DFT results

formula	symmetry	case	functional	remark	p-projected spin magnetization within the atom's PAW sphere [electrons]
alpha-Al2O3	R-3c	F_O–N_O center, charge -1, spin 1/2, about C1 symmetry, nucleus: O with 4 Al at 1.84 to 2.09 Å, 2.09 Å from the atom with the most spin	DFT-HSE06	this charge is never the stable one	0.017
monoclinic HfO2	P21/c	C on O's site next to Zr on Hf's site, charge -1, spin 1/2, on the O site with 4 Hf at a mean 2.20 Å, about C1 symmetry, nucleus: O with 4 Hf at 2.15 to 2.23 Å, 2.68 Å from the atom with the most spin	DFT-HSE06	this charge is never the stable one	0.024